Compound, Space group, Functional, Result
TiCu3Zn9, C2/m, r2SCAN, Ti-3d N(E_F) per eV per Ti atom 1.76; Cu-3d N(E_F) per eV per Cu atom 0.086; Zn-3d N(E_F) per eV per Zn atom 0.008
ZrNbW, Imma, r2SCAN, Zr-4d N(E_F) per eV per Zr atom 1.01; Nb-4d N(E_F) per eV per Nb atom 0.93; W-5d N(E_F) per eV per W atom 0.55
Y4RhIn3, P4/mmm, r2SCAN, Y-4d N(E_F) per eV per Y atom 0.51; Rh-4d N(E_F) per eV per Rh atom 0.70; In-5s N(E_F) per eV per In atom 0.039; In-5p N(E_F) per eV per In atom 0.26
La2Ag3Zn2, Cmcm, r2SCAN, La-5d N(E_F) per eV per La atom 1.40; La-4f N(E_F) per eV per La atom 0.14; Ag-4d N(E_F) per eV per Ag atom 0.049; Zn-3d N(E_F) per eV per Zn atom 0.008
La2RhIr3Si4, P-4m2, r2SCAN, La-5d N(E_F) per eV per La atom 0.69; La-4f N(E_F) per eV per La atom 0.093; Rh-4d N(E_F) per eV per Rh atom 0.30; Ir-5d N(E_F) per eV per Ir atom 0.46; Si-3p N(E_F) per eV per Si atom 0.39
Zn4Ga2Al, R-3m, r2SCAN, Zn-3d N(E_F) per eV per Zn atom 0.008; Ga-4s N(E_F) per eV per Ga atom 0.093; Ga-4p N(E_F) per eV per Ga atom 0.25; Al-3p N(E_F) per eV per Al atom 0.26
Mg8Pd, I4/mmm, r2SCAN, Pd-4d N(E_F) per eV per Pd atom 0.10
FrTl2In, P2_1/m, r2SCAN, Tl-6s N(E_F) per eV per Tl atom 0.075; Tl-6p N(E_F) per eV per Tl atom 0.52; In-5s N(E_F) per eV per In atom 0.059; In-5p N(E_F) per eV per In atom 0.50